Computed values

| compound | space group | case | observed | method | remark | WF [eV] |
|---|---|---|---|---|---|---|
| TiNbMo2 | Imm2 | (010) surface, 4.4 Å film | - | r2SCAN+rVV10 | - | 4.47 |
| Mn3Ir | P63/mmc | (10-10) surface, 4.5 Å film | - | PBE | doubtful | 4.96 |
| BeTiCTe | R3m | (11-20) surface, 10.0 Å film | - | PBEsol | doubtful: the cells may differ in a second way, such as a distortion that only some of them made, so their differences needn't come from the stated change | 4.66 |
| (100)-oriented ZnCeSbO surface | P4/nmm | 8.2 Å thin film | - | PBEsol | - | 2.84 |
| hexagonal WSi2 | P6222 | (0001) surface, 4.4 Å film | WSi2 (I4/mmm): work function = 4.7 eV (approximate mid-value of reported values) | PBEsol | - | 4.40 |
| (110)-oriented GaLi2PTe surface | P4/mmm | 5.0 Å thin film | - | PBE | - | 4.89 |
| MoReSe4 | Cm | sheet, 1 layer | - | rev-vdW-DF2 | - | 4.60 |
| (001)-oriented PtW surface | Pmma | 19.9 Å thin film | - | rev-vdW-DF2 | - | 5.42 |
| Pt2AgCu4Al3 | Cm | (010) surface, 4.2 Å film | - | PBE | - | 4.61 |
| (100)-oriented AlAg2SrSb surface | I4mm | 4.4 Å thin film | - | PBE | - | 3.52 |
| (111)-oriented CdAu3 surface | Pm-3m | 7.3 Å thin film | - | PBE | - | 4.80 |
| (100)-oriented Al2RuNb surface | I-4m2 | 3.9 Å thin film | - | rSCAN | - | 4.01 |